Simulation summary

amorphous InGaZnO4 with 6.9 OH per nm², full inhibitor layer of aniline (bound by aniline + OH* → C6H6N* + H2O), 1.16 nm² cell, 4.3 molecules per nm² / r2SCAN+rVV10 (remark: one patch of a glass that a learned potential made; sensitive to the site; the slab has a lower form) / average nitrogen–gallium distance for the bonds that attach the adsorbate to the surface: 1.88 Å / average nitrogen–zinc distance for the bonds that attach the adsorbate to the surface: 1.96 Å / average nitrogen–indium distance for the bonds that attach the adsorbate to the surface: 2.22 Å / mean net Bader charge of the largest adsorbed fragment per molecule: -0.57 e / change in surface dipole moment per simulation cell from the uninhibited surface (positive when its positive end faces outward): -0.17 e Å